At the LAK on r2SCAN geometries level, an O atom (of a hydroxyl; neighbours Zn at 1.99 Å (which has 4 O), In at 2.24 Å (4 O), In at 2.44 Å (6 O); H at 0.973 Å; 0.97 Å from the defect) at interstitial H (charge -1; as a hydroxyl; nearest metals Zn at 2.4 Å, In at 2.7 Å, In at 2.8 Å, In at 2.8 Å and Ga at 3.4 Å) in a-In–Ga–Zn–O with cation ratio In:Ga:Zn = 4:2:3 (remark: such values missed their lab check; a learned potential made the glass; it may ionize in a larger cell; metals trap two of the electrons, and in HSE06 such forms are almost never as stable as charge +1; includes a lasting rearrangement of the glass) shows a C_Q (e²qQ/h) of ¹⁷O of -6.56 MHz and an EFG tensor asymmetry of 0.37. According to DD-PBE0 on r2SCAN geometries, an extra iridium atom in amorphous SiO₂ with an OH content of one group per six Si atoms (q = +1, midgap Fermi level, mean over the most stable site in each supercell) (remark: not checked against measurements; the glass is a bond-switching model; the glass settled further in some cells; this method may prefer other sites) has a formation energy with μ_Ir set to the energy of an isolated Ir atom of -1.93 eV. At the r2SCAN+rVV10 level, the reaction O-H* + GeH4 → O-GeH3* + H2 (first ligand exchange) on α-cristobalite SiO₂(101) surface with 4.9 single silanol groups/nm² (computational cell spanning 1.63 nm^2) (remark: charges from the smooth valence density) shows a Bader charge Q_B (reacting O, TS) of -1.46 e and a Bader charge Q_B (reacting Ge, TS) of 1.49 e. According to PBEsol on r2SCAN geometries, an extra Ga atom in amorphous SiO2 of low density (charge +1, mean over cells) (remark: not checked against measurements; the glass is a bond-switching model) has a migration barrier over 10 Å from the lowest-energy site of 0.40 eV.